We ran PBE on LiSiBO4 (I-4, no. 82) and found that its enthalpy of formation is -2.56 eV per atom.